Calculated properties

TeSe2 in R-3m was studied in r2SCAN+rVV10, where its Te-projected ⟨ωph⟩ equals 95 cm-1 and its Se-projected ⟨ωph⟩ equals 114 cm-1.
Na2SO3 in P-3 was studied in r²SCAN, where its Na-projected ⟨ωph⟩ equals 181 cm-1, its S-projected ⟨ωph⟩ equals 513 cm-1 and its O-projected ⟨ωph⟩ equals 429 cm-1.
Within r2SCAN+rVV10, Bi10Te3 in R-3m is found to have an average phonon wavenumber of 76 cm-1, a Debye temperature from the mean lattice vibrational frequency of 145 K, a largest gap in the vibrational density of states (VDOS) of 0 cm-1, a ZPE of 14.1 meV per atom and a heat capacity per unit mass at constant volume and 298 K of 0.129 J/g·K.
YbIn2Se4 in Cccm was studied in r2SCAN+rVV10, where its Yb-projected ⟨ωph⟩ equals 62 cm-1, its In-projected ⟨ωph⟩ equals 120 cm-1 and its Se-projected ⟨ωph⟩ equals 133 cm-1.